Within PBEsol, a neutral Ge monovacancy (V_Ge) in InLa2Ge in Amm2, no. 38 (28-atom supercell) is found to have a density of states within about 0.4 eV of the Fermi energy of 1.028 states/eV per atom.
Within r²SCAN, Pd3Rh3ScY5 in Imm2, no. 44 is found to have a bulk elastic modulus of 109 GPa.
Within EAM (force field), Au5Ta in P-62m, no. 189 is found to have a G_VRH of 20.65 GPa, a Young's modulus E in the Hill approximation of 59.25 GPa, an elastic tensor component C11 of 179.9 GPa, an elastic tensor component C12 of 149.4 GPa, an elastic tensor component C13 of 118.4 GPa and an elastic tensor component C33 of 222.7 GPa.
Within PET-OMAD-S (machine-learned potential), the (010) surface of Sc3Rh in Pnma (12.6 Å film) is found to have a specific surface energy of 1.22 J/m².